Calculations on PbSi5 (space group P3m1, no. 156) with DFT-PBEsol yield a lattice constant a of 3.988 Å and a lattice constant c of 9.895 Å.
With PBE+D3(BJ), we obtain for arsenic replacing selenium (As_Se) (site 2 of 4) in HfSSe (space group P3m1, no. 156) (x_As = 25%) a lattice constant a of 3.615 Å, a lattice constant c of 23.66 Å, a mean distance from the doped site to its 3 nearest neighbours of 2.737 Å and a change in volume per atom of -2.400 %.
Calculations on kesterite SnZnCu2Se4 (space group I-4, no. 82) with DFT-PBE yield a lattice constant a of 5.776 Å and a lattice constant c of 11.51 Å. Measurements on it find a = 5.696, c = 11.385 Å (powder, XRD).
Calculations on Pb substituting for Al (next to 4 Al, 5 Ta and 3 Ti) in TiTaAl2 (space group C2/m) (1 in 18) with DFT (LDA) yield a lattice constant a of 11.77 Å, a lattice constant b of 3.966 Å, a lattice constant c of 9.019 Å, a mean distance from the doped site to its 12 nearest neighbours of 2.885 Å and a change in volume per atom of 1.384 %.
Calculations on Sc2InAlO6 (space group R3) with DFT (r2SCAN) yield a lattice constant a of 5.258 Å and a lattice constant c of 13.87 Å.
Calculations on hafnium replacing scandium (Hf_Sc) in AlScO3 perovskite (space group Pnma, no. 62) (substituted fraction x = 1/8) with DFT-PBEsol yield a lattice constant a of 5.265 Å, a lattice constant b of 7.169 Å, a lattice constant c of 4.939 Å, a mean distance from the doped site to its 8 nearest neighbours of 2.226 Å and a change in volume per atom of 0.474 %.
With DFT (r2SCAN), we obtain for cadmium replacing indium (Cd_In) in GaIn2AsSb2 (space group Imm2, no. 44) (x_Cd = 10%) a lattice constant a of 4.377 Å, a lattice constant b of 13.32 Å, a lattice constant c of 6.281 Å, a mean distance from the doped site to its 4 nearest neighbours of 2.745 Å and a change in volume per atom of -0.705 %.
Calculations on TaVO4 (space group Cmmm, no. 65) with DFT-PBE yield a lattice constant a of 6.617 Å, a lattice constant b of 6.742 Å and a lattice constant c of 3.036 Å.